Simulation summary

Formula, Space group, Method, Remark, Total magnetic moment per atom [μB per atom]
GeRu2O7, C2221, r²SCAN+rVV10, -, 0.00
Sr2ErRuO6, P21/c, r2SCAN meta-GGA, 4f moments left out, 0.00
Cs3CoFe3O8, P1, r²SCAN+U, -, 0.00
LiUVO6, P21/c, r2SCAN meta-GGA, -, 0.00
Hf6V2Ge, P-62m, r2SCAN meta-GGA, -, 0.40
Cu5MnRh6O13, P-6m2, r²SCAN+U, the magnetic order is undecided, 0.00
TaMoO4, I41md, HSE06 hybrid DFT, -, 0.00
HgGaAsPo, P3m1, r2SCAN meta-GGA, -, 0.00
Fe12Co2P7, P-6, r2SCAN meta-GGA, -, 0.96
Ga2HfTaN5, Pca21, r2SCAN meta-GGA, -, 0.00
Co5Al2Te3, P-3m1, r²SCAN+rVV10, the magnetic order is undecided, 0.97
RhC2O5, Pca21, HSE06+D3, -, 0.00
Pd3V2O10, P42/mnm, r²SCAN+rVV10, the magnetic order is undecided, 0.00
Mn2CoRu5, Pmm2, r2SCAN meta-GGA, the magnetic order is undecided, 0.00
ZnSb2Te4, P-3m1, HSEsol, -, 0.00
Li3Mn9O16, C2, r²SCAN+U, the magnetic order is undecided, 0.86
ScZrMn3Co, P63mc, r2SCAN meta-GGA, the magnetic order is undecided, 0.46
CrRuAl3, Cmmm, r2SCAN meta-GGA, -, 0.00
MgZn2Be2Te5, P1, r²SCAN+rVV10, -, 0.00
SrFe2As2, I4/mmm, r2SCAN meta-GGA, -, 0.00
ordered Cd0.4Zn0.6O, Pmn21, r2SCAN meta-GGA, -, 0.00
Al2As3F15, P31m, r2SCAN meta-GGA, -, 0.00
BeSi2Sb2, F222, r²SCAN+rVV10, -, 0.00
half-Heusler TiPdSb, -, r²SCAN+rVV10, the magnetic order is undecided, 0.00
NiMo2O6, Pbcn, r²SCAN+U, -, 0.00
CsMn2SbBr2, P-1, r2SCAN meta-GGA, -, 0.00
Ga4O3, Pnnm, r2SCAN meta-GGA, -, 0.00
V2AuGe, C2/c, r2SCAN meta-GGA, -, 0.00
LiSbS2, P-3m1, r²SCAN+rVV10, -, 0.00
ZrTiVO6, P21/c, r²SCAN+U, -, 0.00
CuSnO3 (copper metastannate), Ibca, r²SCAN+rVV10, -, 0.00
Co2GaGe, Fm-3m, r2SCAN meta-GGA, -, 0.36